Si diffusion along the Σ9 (221)[1-10] STGB in fcc Rh | PBEsol (remark: the same calculation in r2SCAN missed its lab check) | energy difference between substitutional Si and the most stable state of Si there 0.00 eV | energy of the Si–vacancy complex on Rh sites above the most stable Si configuration there 1.30 eV | excess energy of interstitial or interstitialcy Si over the most favorable Si state there 0.16 eV